DFT results

1. Al1 Co3 Ti2 (Cmmm, #65), Mo dopant on a Ti site, 1/8 substitution: r2SCAN meta-GGA substitution energy 1.30 eV